Pd5CuAl6 (P2/m), neutral O at an interstitial site, 24-atom supercell; HSE06; electronic density of states near the Fermi level (within about 0.4 eV): 0.206 states/eV per atom
LaY2In6 (P6/mmm), neutral Y interstitial, 27-atom cell; r2SCAN+SOC; electronic density of states near the Fermi level (within about 0.4 eV): 0.496 states/eV per atom